1. (100)-oriented orthorhombic Hf0.5Zr0.5O2 on amorphous SiO2, Hf atom (bonded to 7 O at 2.04 to 2.23 Å; 6.2 Å from the defect's centre; 4.0 Å into the orthorhombic Hf0.5Zr0.5O2 from the interface) at interstitial H (charge +1; 2.2 Å into the orthorhombic Hf0.5Zr0.5O2 from the interface) in a stack: HSE06 ΔSCF (remark: atoms' shifts narrowly missed their lab check; one small model of the interface; the alloy is an ordered stand-in; the frozen core made Hf's shifts 21% too large in test molecules) Hf 4f BE shift vs. the same atom without the defect 0.13 eV
2. HfZrO4 in Pc, Mg on Hf's site next to a vacancy of O, polar orthorhombic phase, Hf and Zr in alternate (001) planes, charge 0, on the O site with 2 Hf at 2.04 to 2.13 Å and 1 Zr at 2.17 Å, atom: Hf with 6 O at 2.00 to 2.23 Å, 2.4 Å from the defect: PBEsol ΔSCF on r²SCAN geometries (remark: such values missed their lab check, which had only other elements; the frozen core may make Hf's shifts 10 to 20% too large) Hf 4f core-level binding energy shift from the defect-free crystal 0.02 eV
3. amorphous HfO2 between TiN(001) electrodes with 5.2 more O per nm², Hf atom (bonded to 7 O at 2.07 to 2.48 Å and 1 Cl at 2.76 Å; bonded to the added Cl; 3.4 Å into the amorphous HfO2 from the electrode's outer plane) at Cl on O's site (2.3 Å into the amorphous HfO2 from the electrode's outer plane) in a stack: LAK ΔSCF on r²SCAN geometries (remark: atoms' shifts narrowly missed their lab check; one small model of the interface; the stack has a lower, rebuilt form; a final state screened by an electron from the metal, up to 1 eV under the poorly screened one; the shift's zero is unsure by a few tenths of an eV; the frozen core made Hf's shifts 21% too large in test molecules) Hf 4f core-level shift relative to the mean binding energy 3 to 5.5 Å from the metal in defect-free amorphous HfO2 0.56 eV
4. alpha-Al2O3 in R-3c, Hf on Al's site next to interstitial H, charge 0, atom: Hf with 1 H at 1.73 Å and 6 O at 2.01 to 2.18 Å, part of the defect: r²SCAN ΔSCF (remark: such values missed their lab check, which had only other elements; the frozen core may make Hf's shifts 10 to 20% too large) Hf 4f core-level binding energy shift relative to substitutional Hf on the Al site in charge state +1 -1.58 eV, initial-state contribution to the Hf 4f core-level shift relative to substitutional Hf on the Al site in charge state +1 -1.40 eV, core-hole screening contribution to the Hf 4f binding-energy shift with respect to substitutional Hf_Al with charge +1 -0.18 eV
5. monoclinic HfO2 in P21/c, Pb on Hf's site, charge -2, atom: Hf with 7 O at 1.95 to 2.26 Å, 4.0 Å from the defect: HSE06 ΔSCF on r²SCAN geometries (remark: such values missed their lab check, which had only other elements; the frozen core may make Hf's shifts 10 to 20% too large) Hf 4f core-level binding energy shift from the defect-free crystal -0.62 eV
6. non-crystalline HfO2 layer over a non-crystalline InGaZnO4 underlayer, Hf atom (bonded to 5 O at 1.96 to 2.12 Å; 2.9 Å from the defect's centre; 2.2 Å into the amorphous HfO2 from the interface) at an O vacancy with added H (charge +3; 0.2 Å into the amorphous InGaZnO4 from the interface) in a stack: PBEsol ΔSCF on HSE06 geometries (remark: atoms' shifts narrowly missed their lab check; one small model of the interface; includes a wider rearrangement of the stack; atoms move off their sites; the passivant doesn't stay bonded at the defect; the frozen core made Hf's shifts 21% too large in test molecules) Hf 4f BE shift vs. the same atom without the defect 0.18 eV, Hf 4f core-level shift in the initial-state approximation, with respect to the same atom in the absence of the defect 0.08 eV, final-state relaxation contribution to the Hf 4f BE shift vs. the same atom with no defect 0.10 eV
7. HfO2 on GaN(0001), Hf atom (bonded to 5 O at 2.01 to 2.28 Å and 1 N at 2.25 Å; 1.1 Å into the amorphous HfO2 from the interface at the N face (000-1) of GaN) in a stack: HSE06 ΔSCF (remark: atoms' shifts narrowly missed their lab check; one small model of the interface; the frozen core made Hf's shifts 21% too large in test molecules) Hf 4f XPS peak shift towards higher binding energy from the average position inside the amorphous HfO2 -0.20 eV
8. m-HfO2(001) on a-SiO2, Hf atom (bonded to 6 O at 1.92 to 2.20 Å; 5.3 Å from the defect's centre; 1.2 Å into the monoclinic HfO2 from the interface) at interstitial H (charge +1; 1.5 Å into the amorphous SiO2 from the interface) in a stack: r²SCAN ΔSCF on HSE06 geometries (remark: atoms' shifts narrowly missed their lab check; one small model of the interface; the frozen core made Hf's shifts 21% too large in test molecules) Hf 4f CLS vs. the average BE in the defect-free m-HfO2 interior -0.05 eV
9. non-crystalline HfO2 on top of a single MoS2 monolayer, Hf atom (bonded to 5 O at 1.93 to 2.13 Å; 2.6 Å from the defect's centre; 2.2 Å into the amorphous HfO2 from the interface) at an O vacancy (charge +2; 2.1 Å into the amorphous HfO2 from the interface) in a stack: r²SCAN ΔSCF on HSE06+D3(BJ) geometries (remark: atoms' shifts narrowly missed their lab check; one small model of the interface; the frozen core made Hf's shifts 21% too large in test molecules) ΔE_B(Hf 4f) referenced to the average line position inside the a-HfO2 layer without the defect 0.20 eV
10. HfO2 on the In-terminated InP(001) surface, Hf atom (bonded to 6 O at 2.01 to 2.20 Å; 5.8 Å into the amorphous HfO2 from the interface) in a stack: PBEsol ΔSCF on HSE06 geometries (remark: atoms' shifts narrowly missed their lab check; one small model of the interface; the frozen core made Hf's shifts 21% too large in test molecules) Hf 4f XPS peak shift towards higher binding energy from the average position inside the amorphous HfO2 0.02 eV, initial-state component of the hafnium 4f chemical shift from the mean peak position inside the amorphous HfO2 0.00 eV, total minus initial-state Hf 4f core-level shift (both relative to the mean line inside the amorphous HfO2) 0.02 eV
11. non-crystalline HfO2 layer over a non-crystalline InGaZn4O7 underlayer, Hf atom (bonded to 5 O at 1.96 to 2.24 Å; 2.1 Å from the defect's centre; 0.6 Å into the amorphous HfO2 from the interface) at an O vacancy with added NH (charge +4; 0.4 Å into the amorphous InGaZn4O7 from the interface) in a stack: PBEsol ΔSCF on HSE06 geometries (remark: atoms' shifts narrowly missed their lab check; one small model of the interface; includes a wider rearrangement of the stack; atoms move off their sites; the passivant doesn't stay bonded at the defect; the frozen core made Hf's shifts 21% too large in test molecules) Hf 4f BE shift vs. the same atom without the defect 0.32 eV, Hf 4f core-level shift in the initial-state approximation, with respect to the same atom in the absence of the defect 0.31 eV, final-state relaxation contribution to the Hf 4f BE shift vs. the same atom with no defect 0.01 eV
12. non-crystalline HfO2 layer over a non-crystalline In2O3 underlayer, Hf atom (bonded to 6 O at 1.96 to 2.47 Å; 3.4 Å from the defect's centre; 1.0 Å into the amorphous HfO2 from the interface) at an O vacancy with added NH (charge +2; 1.3 Å into the amorphous In2O3 from the interface) in a stack: PBEsol ΔSCF on HSE06 geometries (remark: atoms' shifts narrowly missed their lab check; one small model of the interface; includes a wider rearrangement of the stack; the frozen core made Hf's shifts 21% too large in test molecules) Hf 4f BE shift vs. the same atom without the defect 0.15 eV, Hf 4f core-level shift in the initial-state approximation, with respect to the same atom in the absence of the defect 0.18 eV, final-state relaxation contribution to the Hf 4f BE shift vs. the same atom with no defect -0.03 eV
13. amorphous HfO2 on amorphous Al2O3, Hf atom (bonded to 6 O at 2.00 to 2.44 Å and 1 Hf at 3.60 Å; 1.9 Å from the defect's centre; 3.7 Å into the amorphous HfO2 from the interface) at an O vacancy (charge 0; 4.1 Å into the amorphous HfO2 from the interface) in a stack: PBEsol ΔSCF on HSE06 geometries (remark: atoms' shifts narrowly missed their lab check; one small model of the interface; the frozen core made Hf's shifts 21% too large in test molecules) ΔE_B(Hf 4f) referenced to the average line position inside the a-HfO2 layer without the defect -0.63 eV, initial-state (IS) core-level shift ΔE_IS of Hf 4f, with the mean binding energy inside the defect-free amorphous HfO2 taken as zero -0.10 eV, final-state contribution to the Hf 4f core-level shift relative to the mean line inside defect-free amorphous HfO2 -0.53 eV
14. HfO2 layer on the (110) surface of GaAs, Hf atom (bonded to 5 O at 2.01 to 2.35 Å and 2 As at 2.80 to 2.96 Å; 1.1 Å into the amorphous HfO2 from the interface) in a stack: r²SCAN ΔSCF on HSE06 geometries (remark: atoms' shifts narrowly missed their lab check; one small model of the interface; the frozen core made Hf's shifts 21% too large in test molecules) Hf 4f XPS peak shift towards higher binding energy from the average position inside the amorphous HfO2 -0.47 eV
15. amorphous HfO2 film with Ti3AlC(001) top and bottom electrodes, Hf atom (bonded to 5 O at 2.05 to 2.15 Å; 2.2 Å from the defect's centre; 2.8 Å into the amorphous HfO2 from the electrode's outer plane) at an O vacancy (1.8 Å into the amorphous HfO2 from the electrode's outer plane) in a stack: r²SCAN ΔSCF (remark: atoms' shifts narrowly missed their lab check; one small model of the interface; the stack's own moments are left out; without the defect, a final state screened by an electron from the metal, up to 1 eV under the poorly screened one; a final state screened by an electron from the metal, up to 1 eV under the poorly screened one; the frozen core made Hf's shifts 21% too large in test molecules) Hf 4f BE shift vs. the same atom without the defect -0.33 eV